compound & space group & theory & plasma energy [eV] & root-mean-square Fermi velocity [×10⁵ m/s] & λ × ρ_0 [×10⁻¹⁶ Ω m²] & smallest principal plasma frequency [eV] & largest intraband plasma frequency [eV] & ρλ along the most favorable axis [×10⁻¹⁶ Ω m²] \\
\hline
PbY5Te4 & I4/m, tetragonal & r2SCAN+rVV10 & 4.08 & 6.56 & 20.7 & 3.84 & 4.54 & 16.6 \\